{"compound": "cubic antiperovskite Ca3PN", "method": "DD-r2SCANH", "excess of the least direct gap over the band gap by DD-r2SCANH [eV]": 0.00}
{"compound": "geikielite (MgTiO3)", "system": "temperature: 300", "method": "DFT-r2SCAN", "lattice thermal conductivity in its best direction at 300 K by the Boltzmann equation in r2SCAN [W/(m K)]": 12.27, "mean lattice thermal conductivity with one isotope of each element at 300 K by the Boltzmann equation in r2SCAN [W/(m K)]": 12.12, "share of the heat-carrying phonons' scattering that is by four-phonon collisions at 300 K by the Boltzmann equation in r2SCAN [%]": 5, "free path beyond which half of the heat is carried at 300 K by the Boltzmann equation in r2SCAN [nm]": 44.9}
{"compound": "AuCrSeS", "space_group": "R3m", "method": "DFT-HSE06", "calculated band gap [eV]": 1.43}
{"compound": "Zn3Se2Br2", "space_group": "Pmc21, orthorhombic", "method": "HSE06+D3", "calculated least direct gap [eV]": 3.04, "density [g/cm³]": 4.88, "energy above competing phases [meV/atom]": 10}